| Crystal | Symmetry | Case | Theory | Remark | Result |
|---|---|---|---|---|---|
| GaAlNP | P2221 | - | r2SCAN meta-GGA | - | shear modulus (Hill average) 73.98 GPa; Young's modulus (Hill average) 185.5 GPa; highest zone-centre vibration of the computed cell 558.6 cm⁻¹; Poisson's ratio (Hill average) 0.254; Vickers hardness (empirical estimate) 11.17 GPa; longitudinal speed of sound in a polycrystal 7.596 km/s |
| tetragonal MnSi2(1 0 1) surface | I4/mcm | 7.2 Å film | r2SCAN meta-GGA | doubtful | work function 4.72 eV |